- MnCu (P4/mmm): r²SCAN+DMFT at 600 K with a fixed double counting, paramagnetic, with an assumed rate for phonons DMFT-calculated dc resistivity in the PM phase at 600 K 132 μΩ·cm, DMFT thermopower in the paramagnetic state at 600 K 17 μV/K
- LaMgGa (P-62m): PBEsol bulk modulus K 54 GPa